First-principles data

Task: estimate the RPBE//PBE0-D3(BJ) result for the gas-phase reaction SiHCl3 → SiCl2 + HCl (remark: not checked against measurements).
Answer: molar reaction enthalpy at 298 K 191.6 kJ mol⁻¹

Task: estimate the ωB97M(2)//PBE0-D3(BJ) result for the gas-phase reaction PH3 → PH + H2 (remark: not checked against measurements).
Answer: enthalpy change of the reaction at 298 K 235.1 kJ mol⁻¹

Task: estimate the CCSD(T)//PBE0-D3(BJ) result for the gas-phase reaction Al(C2H5)I2 → AlI2 + C2H5 (remark: not checked against measurements).
Answer: molar reaction enthalpy at 298 K 313.5 kJ mol⁻¹

Q: What does PW6B95-D3(BJ)//ωB97X-D3(BJ) give for the gas-phase reaction MoO2Br2 + Si(OH)(CH3)(OSiH3)2 → MoO(OSi(CH3)(OSiH3)2)(OH)Br2 (second reactant: a molecular model of a silanol beside a methyl; surface modeled: a low-k organosilicate) (remark: not checked against measurements; the new group bends back onto the metal, which a surface may not allow)?
A: The ΔH of reaction at 298 K is -37.8 kJ mol⁻¹.

Task: estimate the PBE0-D3(BJ)//ωB97X-D3(BJ) result for the gas-phase reaction Si(CH3)3(N(CH3)2) + SiH3OH → Si(CH3)3(OSiH3) + HN(CH3)2 (second reactant: a molecular model of a lone silanol, in its smallest model; surface modeled: silica) (remark: not checked against measurements).
Answer: ΔH of reaction at 298 K -66.2 kJ mol⁻¹

Task: estimate the ωB97M-V//PBE0-D3(BJ) result for the gas-phase reaction Al(N(CH3)2)(C2H5)2 → AlH(N(CH3)2)(C2H5) + C2H4 (remark: this method missed its lab check).
Answer: molar reaction enthalpy at 298 K 117.4 kJ mol⁻¹

Q: What does ωB97M-V//PBE0-D3(BJ) give for the gas-phase reaction Ga(acac)3 + NH3 → Ga(NH2)(acac)2 + Hacac (acac: acetylacetonato) (remark: not checked against measurements)?
A: The enthalpy change of the reaction at 298 K is 88.9 kJ mol⁻¹, the Gibbs free energy of reaction at 298 K and 1 bar is 69 kJ mol⁻¹, the Gibbs free energy of reaction at 500 K and 1 bar is 54 kJ mol⁻¹ and the Gibbs free energy of reaction at 700 K and 1 bar is 38 kJ mol⁻¹.

Task: estimate the CCSD(T)//PBE0-D3(BJ) result for the gas-phase reaction CH3CH2CHCH2 → CH3CHCHCH2 + H (remark: not checked against measurements).
Answer: molar reaction enthalpy at 298 K 352.5 kJ mol⁻¹

Q: What does PBE0-D3(BJ) give for the gas-phase reaction vtms → Si(CH3)3 + CH2CH (vtms: vinyltrimethylsilane, SiC5H12) (remark: not checked against measurements)?
A: The molar reaction enthalpy at 298 K is 402.3 kJ mol⁻¹ and the ΔS at 298 K and 1 bar is 176 J/(mol K).

Task: estimate the PW6B95-D3(BJ)//ωB97X-D3(BJ) result for the gas-phase ligand exchange Al(CH3)3 + Si2H6 → AlH(CH3)2 + CH3SiH2SiH3 (remark: not checked against measurements).
Answer: ΔH of reaction at 298 K 4.8 kJ mol⁻¹

Task: estimate the r2SCAN-D4//PBE0-D3(BJ) result for the gas-phase reaction HMe-amd → CH3NCCH2 + CH3NH2 (HMe-amd: N,N'-dimethylacetamidine) (remark: not checked against measurements).
Answer: molar reaction enthalpy at 298 K 149.5 kJ mol⁻¹

Task: estimate the r2SCAN-D4//PBE0-D3(BJ) result for the gas-phase reaction B(NiPr2)3 → B(NHiPr)(NiPr2)2 + propene (remark: not checked against measurements).
Answer: enthalpy change of the reaction at 298 K 33.6 kJ mol⁻¹

Task: estimate the CCSD(T)//PBE0-D3(BJ) result for the gas-phase reaction Al(Me-amd)Cl2 → AlCl2 + Me-amd (Me-amd: N,N'-dimethylacetamidinate) (remark: not checked against measurements; the program warned about an electronic state).
Answer: molar reaction enthalpy at 298 K 536.3 kJ mol⁻¹

Task: estimate the ωB97M-V//PBE0-D3(BJ) result for the gas-phase reaction SiHMe(OEt)2 + NH3 → SiHMe(NH2)(OEt) + EtOH (remark: not checked against measurements).
Answer: enthalpy change of the reaction at 298 K 48.0 kJ mol⁻¹, Gibbs free energy of reaction at 298 K and 1 bar 40 kJ mol⁻¹, Gibbs free energy of reaction at 500 K and 1 bar 32 kJ mol⁻¹ and Gibbs free energy of reaction at 700 K and 1 bar 24 kJ mol⁻¹

Task: estimate the CCSD(T)//PBE0-D3(BJ) result for the gas-phase reaction MoO2HI → MoO2 + HI (remark: not checked against measurements; a large T1 diagnostic).
Answer: enthalpy change of the reaction at 298 K 314.0 kJ mol⁻¹

Q: What does rev-vdW-DF2//PBE0-D3(BJ) give for the gas-phase reaction Al(CH3CH(CH2)CH3)I2 → AlHI2 + CH3C(CH2)CH3 (remark: the same calculation in ωB97M-V missed its lab check)?
A: The molar reaction enthalpy at 298 K is 104.3 kJ mol⁻¹.

Task: estimate the PW6B95-D3(BJ)//ωB97X-D3(BJ) result for the homogeneous gas reaction in which MoBr4 oxidatively adds H2 to afford MoH2Br4 (remark: the same calculation in ωB97M-V missed its lab check on transition metals' reaction enthalpies).
Answer: ΔH of reaction at 298 K 142.2 kJ mol⁻¹

Q: What does r2SCAN+rVV10//PBE0-D3(BJ) give for the gas-phase reaction Al(CH3CH(CH2)CH3)Br2 → Al(CH3)Br2 + CH3CHCH2 (remark: not checked against measurements)?
A: The molar reaction enthalpy at 298 K is 83.1 kJ mol⁻¹.

Task: estimate the PW6B95-D3(BJ)//ωB97X-D3(BJ) result for the protonolysis reaction AlCl3 + CH3CH(CH3)OH → Al(CH3CH(CH3)O)Cl2 + HCl in the gas phase.
Answer: ΔH of reaction at 298 K 12.2 kJ mol⁻¹

Task: estimate the ωB97M(2)//PBE0-D3(BJ) result for the gas-phase reaction InCl2(NEtMe) → InCl2(NHMe) + C2H4 (remark: not checked against measurements).
Answer: enthalpy change of the reaction at 298 K 84.8 kJ mol⁻¹

Q: What does r2SCAN-D4//PBE0-D3(BJ) give for the gas-phase reaction Sc(N(CH3)2)3 → Sc(N(CH3)2)2(CH3N) + CH3 (remark: not checked against measurements)?
A: The molar reaction enthalpy at 298 K is 300.9 kJ mol⁻¹.

Task: estimate the PBE0-D3(BJ)//ωB97X-D3(BJ) result for the homogeneous gas reaction in which RhCl(CO)2 oxidatively adds SiH2Cl2 to afford RhH(SiHCl2)Cl(CO)2 (remark: the same calculation in ωB97M-V missed its lab check on transition metals' reaction enthalpies).
Answer: ΔH of reaction at 298 K -89.8 kJ mol⁻¹

Task: estimate the ωB97M-V//PBE0-D3(BJ) result for the gas-phase reaction CH2C(OH)CHCO → CH2CCCO + H2O (remark: not checked against measurements).
Answer: molar reaction enthalpy at 298 K 147.5 kJ mol⁻¹

Q: What does CCSD(T)//PBE0-D3(BJ) give for the gas-phase reaction AlCl2(NEt2) → AlHCl2 + EtN=CHMe (remark: not checked against measurements)?
A: The enthalpy change of the reaction at 298 K is 162.3 kJ mol⁻¹.

Q: What does PBE0-D3(BJ)//ωB97X-D3(BJ) give for the reaction of Si(CH3)4 with HCOOH to form Si(CH3)3(OCHO) and CH4 in the gas phase?
A: The ΔH of reaction at 298 K is -101.8 kJ mol⁻¹.

Task: estimate the ωB97M-V//PBE0-D3(BJ) result for the gas-phase reaction WHBr3 → WBr2 + HBr (remark: not checked against measurements; a ground state's spin is unsure).
Answer: enthalpy change of the reaction at 298 K 271.9 kJ mol⁻¹, Gibbs free energy of reaction at 298 K and 1 bar 227 kJ mol⁻¹, Gibbs free energy of reaction at 500 K and 1 bar 196 kJ mol⁻¹ and Gibbs free energy of reaction at 700 K and 1 bar 165 kJ mol⁻¹

Task: estimate the ωB97M-V//PBE0-D3(BJ) result for the gas-phase reaction AlEt3 + HF → AlEt2F + C2H6.
Answer: enthalpy change of the reaction at 298 K -202.7 kJ mol⁻¹, Gibbs free energy of reaction at 298 K and 1 bar -207 kJ mol⁻¹, Gibbs free energy of reaction at 500 K and 1 bar -211 kJ mol⁻¹ and Gibbs free energy of reaction at 700 K and 1 bar -214 kJ mol⁻¹

Task: estimate the ωB97M-V//ωB97X-D3(BJ) result for the gas-phase reaction MoCl5 + cyclo[OSiH2OSiH2] → Mo(OSiH2OSiH2Cl)Cl4 (second reactant: a molecular model of a siloxane ring of two Si; surface modeled: silica) (remark: not checked against measurements).
Answer: ΔH of reaction at 298 K -163.6 kJ mol⁻¹, Gibbs free energy change for the reaction at 100 °C and 1 bar -106.8 kJ mol⁻¹, Gibbs free energy change for the reaction at 200 °C and 1 bar -90.2 kJ mol⁻¹, Gibbs free energy change for the reaction at 300 °C and 1 bar -73.6 kJ mol⁻¹ and Gibbs free energy change for the reaction at 400 °C and 1 bar -56.9 kJ mol⁻¹

Q: What does r2SCAN-D4//PBE0-D3(BJ) give for the gas-phase reaction SiH2(NEt2)2 → SiH2(NHEt)(NEt2) + C2H4 (remark: not checked against measurements)?
A: The enthalpy change of the reaction at 298 K is 77.2 kJ mol⁻¹.

Task: estimate the r2SCAN+rVV10//PBE0-D3(BJ) result for the gas-phase reaction Ti(N(CH3)2)4 → TiH(N(CH3)2)3 + CH3NCH2 (remark: not checked against measurements).
Answer: molar reaction enthalpy at 298 K 198.2 kJ mol⁻¹

Task: estimate the ωB97M-V//PBE0-D3(BJ) result for the gas-phase reaction Al(CH3)Cl2 → Al(CH3)Cl + Cl (remark: not checked against measurements).
Answer: molar reaction enthalpy at 298 K 503.8 kJ mol⁻¹

Q: What does ωB97M-V//ωB97X-D3(BJ) give for the gas-phase reaction Al(CH3CH(CH3)O)(CH3)2 + Si(OH)(NH2)3 → Al(OSi(NH2)3)(CH3)2 + CH3CH(CH3)OH (second reactant: a molecular model of a silanol on nitride; surface modeled: silicon nitride) (remark: not checked against measurements; the new group bends back onto the metal, which a surface may not allow)?
A: The ΔH of reaction at 298 K is -60.9 kJ mol⁻¹, the Gibbs free energy change for the reaction at 100 °C and 1 bar is -50.2 kJ mol⁻¹, the Gibbs free energy change for the reaction at 200 °C and 1 bar is -47.9 kJ mol⁻¹, the Gibbs free energy change for the reaction at 300 °C and 1 bar is -45.6 kJ mol⁻¹ and the Gibbs free energy change for the reaction at 400 °C and 1 bar is -43.4 kJ mol⁻¹.